With GGA-PBEsol, we obtain for Nb4AlSn (I422, tetragonal) a calculated energy gap of 0.0 eV. With r²SCAN, we obtain for Al6N3P2As (Pmm2, orthorhombic) (external pressure of 8 GPa) a calculated energy gap of 0.0 eV.